Compound; System; Functional; Remark; Result
amorphous In-Ga-O with In:Ga = 2:1; O atom (neighbours Ga at 1.90 Å (which has 5 O), In at 2.13 Å (5 O), In at 2.23 Å (6 O), In at 2.52 Å (7 O)), melt-quench model no. 7, without defects, 1 eV smearing, energy calibration from the experimental ZnO peak position; r2SCAN with a full core hole; "not checked against measurements; a learned potential made the glass"; "O K-edge absorption cross section at the 1st of 3 peaks 1.03 Mb; O K-edge XANES peak height (absolute cross section, 2nd of 3 peaks) 0.74 Mb; O K-edge XAS peak height (absolute cross section, 3rd of 3 peaks) 0.43 Mb"
amorphous In-Zn-O with In:Zn = 1:5; "O atom (neighbours Zn at 2.01 Å (which has 4 O), Zn at 2.02 Å (4 O), In at 2.07 Å (4 O), Zn at 2.13 Å (5 O); 2.55 Å from the defect) at an O vacancy (charge 0; the missing O was bonded to 3 In and 2 Zn; nearest metals In at 1.5 Å, Zn at 2.2 Å, Zn at 2.3 Å, In at 2.6 Å and In at 2.6 Å), 1 eV broadening, energies calibrated against the measured ZnO peak"; r2SCAN with a full core hole; "not checked against measurements; a learned potential made the glass"; "O K-edge absorption cross section at the 1st of 3 peaks 1.06 Mb; O K-edge XANES peak height (absolute cross section, 2nd of 3 peaks) 0.96 Mb; O K-edge XAS peak height (absolute cross section, 3rd of 3 peaks) 0.56 Mb"
amorphous Ga-Zn-O with Ga:Zn = 1:1; O atom (neighbours Ga at 1.83 Å (which has 4 O), Zn at 1.89 Å (4 O), Zn at 1.90 Å (4 O)), melt-quench model no. 3, without defects, 1 eV smearing, energy calibration from the experimental ZnO peak position; r2SCAN with half a core hole; "not checked against measurements; a learned potential made the glass"; "O K-edge absorption cross section at the 1st of 3 peaks 1.18 Mb; O K-edge XANES peak height (absolute cross section, 2nd of 3 peaks) 1.09 Mb; O K-edge XAS peak height (absolute cross section, 3rd of 3 peaks) 0.63 Mb"
a-In–Ga–Zn–O with cation ratio In:Ga:Zn = 1:3:6; O atom (neighbours Ga at 1.81 Å (which has 4 O), Zn at 1.92 Å (5 O), Zn at 1.94 Å (4 O)), melt-quench model no. 6, without defects, 1 eV smearing, energy calibration from the experimental ZnO peak position; LAK with a full core hole on r2SCAN geometries; "not checked against measurements; a learned potential made the glass"; "O K-edge absorption cross section at the 1st of 3 peaks 1.07 Mb; O K-edge XANES peak height (absolute cross section, 2nd of 3 peaks) 1.01 Mb; O K-edge XAS peak height (absolute cross section, 3rd of 3 peaks) 0.44 Mb"
amorphous InGaZnO4 of low density (5.24 g/cm³); "O atom (neighbours Ga at 1.86 Å (which has 3 O), Zn at 1.99 Å (4 O), In at 2.09 Å (5 O); 2.78 Å from the defect) at an O vacancy (charge 0; the missing O was bonded to 2 Ga and 1 Zn; nearest metals Ga at 1.3 Å, Ga at 1.5 Å, Zn at 3.1 Å, Ga at 3.9 Å and In at 3.9 Å), 1 eV broadening, energy scale calibrated to ZnO's measured peak"; LAK with a full core hole on r2SCAN geometries; "not checked against measurements; a learned potential made the glass"; "O K-edge absorption cross section at the 1st of 2 peaks 1.03 Mb; O K-edge XANES peak height (absolute cross section, 2nd of 2 peaks) 0.64 Mb"
amorphous In-Ga-Zn oxide (In:Ga:Zn = 2:1:3); mean spectrum of 56 random O atoms, defect-free, 1 eV broadening, energy scale calibrated to ZnO's measured peak; r2SCAN with a full core hole; "not checked against measurements; a learned potential made the glass"; height of the only peak in the O K-edge absorption cross-section 0.94 Mb
a-In–Ga–Zn–O with cation ratio In:Ga:Zn = 2:1:1; "O atom (neighbours Zn at 2.05 Å (which has 4 O), In at 2.15 Å (6 O), In at 2.17 Å (6 O), In at 2.20 Å (3 O); 3.39 Å from the defect) at an O vacancy (charge 0; the missing O was bonded to 1 In and 2 Ga; nearest metals In at 1.5 Å, Ga at 1.7 Å, Ga at 2.8 Å, Zn at 3.2 Å and Zn at 3.3 Å), 1 eV broadening, energies calibrated against the measured ZnO peak"; LAK with a full core hole on r2SCAN geometries; "not checked against measurements; a learned potential made the glass"; "O K-edge absorption cross section at the 1st of 4 peaks 0.88 Mb; O K-edge XANES peak height (absolute cross section, 2nd of 4 peaks) 0.85 Mb; O K-edge XAS peak height (absolute cross section, 3rd of 4 peaks) 0.54 Mb; photoabsorption cross-section σ at O K-edge peak 4 of 4 0.33 Mb"
amorphous In-Zn-O with In:Zn = 2:1; "O atom (of a hydroxyl; neighbours In at 2.21 Å (which has 5 O), In at 2.25 Å (6 O), In at 2.45 Å (6 O); H at 0.975 Å; 0.98 Å from the defect) at interstitial H (charge +1; as a hydroxyl; nearest metals In at 2.6 Å, In at 2.6 Å, In at 2.6 Å, In at 2.7 Å and Zn at 2.8 Å), 1 eV broadening, energies calibrated against the measured ZnO peak"; LAK with a full core hole on r2SCAN geometries; "not checked against measurements; a learned potential made the glass; includes a lasting rearrangement of the glass"; "O K-edge absorption cross section at the 1st of 3 peaks 1.55 Mb; O K-edge XANES peak height (absolute cross section, 2nd of 3 peaks) 0.74 Mb; O K-edge XAS peak height (absolute cross section, 3rd of 3 peaks) 0.45 Mb"
a-In–Ga–Zn–O with cation ratio In:Ga:Zn = 1:2:1; O atom (neighbours Ga at 1.86 Å (which has 4 O), Ga at 1.93 Å (4 O), Ga at 2.14 Å (5 O), Zn at 2.24 Å (6 O)), melt-quench model no. 7, without defects, 1 eV smearing, energy calibration from the experimental ZnO peak position; r2SCAN with a full core hole; "not checked against measurements; a learned potential made the glass"; "O K-edge absorption cross section at the 1st of 2 peaks 1.43 Mb; O K-edge XANES peak height (absolute cross section, 2nd of 2 peaks) 0.90 Mb"
a-In–Ga–Zn–O with cation ratio In:Ga:Zn = 2:3:1; "O atom (neighbours Ga at 1.82 Å (which has 4 O), Ga at 1.93 Å (5 O), In at 2.19 Å (5 O), Zn at 2.31 Å (5 O); 2.58 Å from the defect) at an O vacancy (charge +2; the missing O was bonded to 2 In, 1 Ga and 1 Zn; nearest metals In at 2.3 Å, Zn at 2.3 Å, In at 2.9 Å, Ga at 2.9 Å and Ga at 3.4 Å), 1 eV broadening, energies calibrated against the measured ZnO peak"; r2SCAN with a full core hole; "not checked against measurements; a learned potential made the glass"; "O K-edge absorption cross section at the 1st of 2 peaks 0.98 Mb; O K-edge XANES peak height (absolute cross section, 2nd of 2 peaks) 0.94 Mb"
amorphous In-Ga-Zn oxide (In:Ga:Zn = 2:1:2); "O atom (of a hydroxyl; neighbours Zn at 2.03 Å (which has 5 O), Zn at 2.20 Å (4 O), In at 2.28 Å (5 O); H at 0.968 Å; 0.97 Å from the defect) at interstitial H (charge +1; as a hydroxyl; nearest metals Zn at 2.5 Å, Zn at 2.6 Å, In at 2.8 Å, In at 2.8 Å and In at 3.2 Å), 1 eV broadening, energy scale calibrated to ZnO's measured peak"; LAK with a full core hole on r2SCAN geometries; "not checked against measurements; a learned potential made the glass; includes a lasting rearrangement of the glass"; "O K-edge absorption cross section at the 1st of 3 peaks 1.10 Mb; O K-edge XANES peak height (absolute cross section, 2nd of 3 peaks) 0.88 Mb; O K-edge XAS peak height (absolute cross section, 3rd of 3 peaks) 0.41 Mb"
a-In–Ga–Zn–O with cation ratio In:Ga:Zn = 10:1:1; O atom (neighbours In at 2.15 Å (which has 5 O), In at 2.17 Å (6 O), In at 2.20 Å (6 O), In at 2.24 Å (6 O)), melt-quench model no. 7, without defects, 1 eV smearing, energy calibration from the experimental ZnO peak position; r2SCAN with a full core hole; "not checked against measurements; a learned potential made the glass"; "O K-edge absorption cross section at the 1st of 3 peaks 1.11 Mb; O K-edge XANES peak height (absolute cross section, 2nd of 3 peaks) 0.55 Mb; O K-edge XAS peak height (absolute cross section, 3rd of 3 peaks) 0.80 Mb"